Simulation summary

Task: estimate the r2SCAN meta-GGA result for Sr₃InTi₂O₉ (strontium indium titanium oxide) (No. 164).
Answer: quadrupole coupling size (Ti) 2.79 MHz and highest NQR line (Ti) 0.598 MHz

Q: What does r2SCAN meta-GGA give for TiAu9 (C2/m)?
A: The energy of formation is -0.13 eV/atom.

Q: What does r2SCAN meta-GGA give for NbIrGe (niobium iridium germanide) (No. 62)?
A: The shear modulus is 103 GPa, the Young's modulus is 270 GPa, the Poisson ratio is 0.31, the density is 12.7 g/cm³, the hydrostatic bulk modulus is 241 GPa and the universal anisotropy index is 0.20.

Q: What does r2SCAN meta-GGA give for CaPt₄Ge₁₂ (calcium platinum germanide) (No. 204)?
A: The elastic constant (C11) is 156 GPa, the elastic constant (C12) is 90.9 GPa and the elastic constant (C44) is 6.6 GPa.